First-principles data

1. MgFeMnV in No. 129: r2SCAN-L (remark: doubtful) net magnetic moment μ 0.96 Bohr magnetons per atom
2. RuNi4 in Immm: DFT (PBEsol) (remark: doubtful: the average over energy may be far from the value at the Fermi level itself, and can even change the other way) density of electronic states g(E) within roughly 0.2 eV on either side of the Fermi level 1.563 states/eV per atom